DFT results

Within HSE06@PBE, HfWO5 (space group Pmn2_1) is found to have a calculated smallest direct gap of 2.500 eV.
Experiment gives unstrained BaTiO3 (tetragonal, P4mm) a smallest direct gap of 3.13 eV (single crystal, 298 K, from k^2 extrapolation, optical absorption edge). BaTiO3 (space group Amm2) (+1% biaxial strain in the (010) plane) was studied in GGA-PBEsol, where its calculated smallest direct gap equals 2.502 eV.
Within HSE06@PBE, Sr2LaNbO6 (space group Pmm2) is found to have a calculated smallest direct gap of 4.271 eV.
Within optB88-vdW, HfMoO5 (space group I4mm) (at 5 GPa) is found to have a calculated smallest direct gap of 1.089 eV.